Computed values

With HSEsol, we obtain for ZnCd5SnO8 (Immm) (remark: doubtful: it includes the strain energy of another functional's geometry) an alloy formation enthalpy from the Fm-3m parent compounds Cd6SnO8 and Zn6SnO8 of 22.86 meV/atom. Calculations on Zn4Cd2SnO8 (I4/mmm) with SevenNet-l3i5 (machine-learned potential) (remark: doubtful: the cell and its end members may not have kept one structure) yield an alloy formation enthalpy from the Fm-3m parent compounds Cd6SnO8 and Zn6SnO8 of 66.06 meV/atom.